First-principles data

According to r2SCAN meta-GGA, an O atom (bonded to 1 In, 1 Ga and 2 Zn; 2.44 Å from the defect) at an O vacancy (charge 0; the missing O was bonded to 2 In, 1 Ga and 1 Zn; nearest metals Ga at 1.4 Å, Zn at 1.6 Å, In at 2.5 Å, In at 2.9 Å and Ga at 3.1 Å) in reduced-density amorphous InGaZnO4 (ρ = 5.53 g cm⁻³) (remark: not checked against measurements; a learned potential made the glass; with the core hole its sign may differ) has an initial-state chemical shift of the O 1s binding energy from its mean in the defect-free film of 0.09 eV and a defect-induced initial-state shift in the O 1s binding energy of the same atom of 0.01 eV. According to RPBE//rev-vdW-DF2, the reaction SiHBr* → SiH* + Br* on Si-terminated ZrSi2(021) (axes c < a < b) (remark: not checked against measurements) has a reaction energy at infinite separation of the adsorbed species of -0.67 eV. According to RPBE//rev-vdW-DF2, Mo(CO)6 on O-precovered Mo(110) (11.4 O/nm²) (cell cross-section 1.75 nm^2) (remark: the same calculation in rev-vdW-DF2 missed its lab check on clean surfaces; the layer rearranges into a higher form than its reference, and a lower one may exist; the layer has a lower arrangement that the search missed) has an energy of adsorption (negative = exothermic) of 1.69 eV and a ΔE_ads relative to the clean surface (positive = weaker adsorption) of 3.74 eV. At the r2SCAN with HSE06 band edges level, carbon replacing oxygen (C_O) in monoclinic ZrO2 (at the 4e position, surrounded by 3 zirconium and 1 oxygen atoms averaging 2.21 Å away) (remark: an unsure finite-size correction; the host's gap may be too narrow) shows an E(+6/+4) - E_VBM of 2.25 eV, an E_CBM - E(+6/+4) of 2.96 eV, an E(+4/+3) - E_VBM of 2.39 eV and an E_CBM - E(+4/+3) of 2.82 eV. At the HSE06-D3(BJ)//r2SCAN+rVV10 level, MoO2Cl2 adsorbed on a full inhibitor layer of aniline (bound by aniline + OH* → C6H6N* + H2O; 3.4 per nm²), less one molecule per cell, on amorphous SiO2 with 4.1 OH per nm² (1.45 nm² cell) (remark: not checked against measurements; one patch of a glass that a learned potential made; the slab has a lower form) shows an energy of molecular adsorption, with negative values meaning bound of -0.80 eV. According to r2SCAN-D4//PBE0-D3(BJ), the gas-phase reaction Al(CH3CH(CH2)CH3)2(hfac) → Al(CH3CH(CH2)CH3)(CH3CHCH2)(hfac) + CH3 (hfac: hexafluoroacetylacetonate) (remark: not checked against measurements) has a reaction enthalpy ΔrH at T = 298 K of 236.7 kJ/mol. At the ωB97M-V with measured sublimation enthalpies and rev-vdW-DF2's formation energy of the solid level, the reaction 1/2 [RhCl(PF3)2]2(g) + 3/2 Al(C2H5)3(g) → RhAl(s) + 1/2 Al(C2H5)Cl2(g) + 2 PF3(g) + 2 C2H4(g) + 2 C2H6(g) (remark: this method missed its lab check) shows a ΔH(298 K) of reaction of -2.31 eV. According to HSE06 on r2SCAN geometries, a Zn atom (bonded to 5 O; 3.60 Å from the defect) at an O vacancy holding two H (charge 0; as two H on metals; the missing O was bonded to 1 In, 1 Ga and 2 Zn; nearest metals Ga at 1.8 Å, Zn at 1.8 Å, Zn at 2.5 Å, In at 2.9 Å and Zn at 3.5 Å) in amorphous multicomponent oxide with In, Ga and Zn cations in a mole ratio of 1:3:6 (remark: such values missed their lab check; a learned potential made the glass; includes a lasting rearrangement of the glass) has a ⁶⁷Zn quadrupolar coupling constant C_Q of 5.2 MHz. At the DD-RSH-CAM level, chromium replacing silicon (Cr_Si) in 4H-SiC (P63mc) (site 2b, first coordination shell 4 × C, average site–C distance 1.89 Å) (remark: this method missed its lab check on levels) shows an emission bandwidth at 300 K for hole capture by a center of charge -1 of 0.47 eV. At the transition-state theory on rev-vdW-DF2//r2SCAN+rVV10 level, the reaction Hf(OiPr)4 → Hf(OiPr)3* + OiPr* (Hf(OiPr)4 = tetraisopropoxohafnium) at a full inhibitor layer of aniline (bound by aniline → C6H6N* + ½ H2; 5.4 per nm²), less one molecule per cell, on Cu(111) (clean surface) (10 Pa gas pressure, 1.48 nm² cell) (remark: not checked against measurements; from a constrained structure, not a true saddle; with estimated vibrations) shows a common logarithm of the forward reaction rate coefficient (per second, from the adsorbed state) at 250 °C of -21.8. According to HSE06 on r2SCAN geometries, an ordered alloy with antimony at a site fraction x = 1/8 on the nitrogen sublattice of AlN (P63mc) (hexagonal wurtzite, P3m1-symmetric Al8N7Sb cell with no net charge, stretched along [0001], free of lateral and shear stress) (remark: on a coarse k-mesh that may miss the band edges) has an Eg at the highest stress reached in r2SCAN (highest filled to lowest empty state, 0 if the impurity supplies carriers) of 1.02 eV. At the ωB97X-D3(BJ) level, gaseous CoH(NH2)(CO)2(NO) (remark: spin-contaminated; a species has a lower, rearranged form) shows a magnitude of the dipole moment of 1.00 D.